First-principles data

* monoclinic ordered Cd$_{0.25}$Zn$_{0.75}$S$_{0.75}$Se$_{0.25}$ (Pm, #6), +1.5% (001) biaxial strain: PET-MAD-S 1.6 (machine-learned potential) energy relative to the unstrained structure 3.358 meV per atom, average of the two in-plane principal stresses (tension taken as positive) 1.639 GPa
* RbZn4As3 (P4/mmm), +1.6% uniaxial strain along [110]: PBEsol+D3(BJ) energy relative to the unstrained structure 0.778 meV per atom, uniaxial stress σ (positive in tension) 0.796 GPa
* orthorhombic ordered Mg$_{0.5}$Zn$_{0.5}$O (Pmn2$_1$, #31), (001) plane strained biaxially by +1%, remaining dimensions unchanged: SevenNet-l3i5 (machine-learned potential) energy relative to the unstrained structure 2.050 meV per atom, average of the two in-plane principal stresses (tension taken as positive) 2.505 GPa
* ZnCl2, sheet, +1% biaxial strain in its plane: PET-MAD-S 1.6 (machine-learned potential) energy relative to the unstrained structure 1.446 meV per atom, average in-plane stress (tensile positive) 0.619 N/m